Simulation summary

Calculations on the (101̄0) As₇Ho₂Rh₁₂ surface [P3̄] with r2SCAN yield an E_vac − EF of 4.72 eV.
Calculations on the (001) Pt₂SrY surface [Pmmn] with r2SCAN yield an E_vac − EF of 2.03 eV.
With r2SCAN, we obtain for the (010) CoMn₂Sn₃ surface [Cmmm] an E_vac − EF of 4.28 eV.
Calculations on the (112) Bi₃In₅O surface [I4/mcm] with r2SCAN+rVV10 yield an E_vac − EF of 4.23 eV.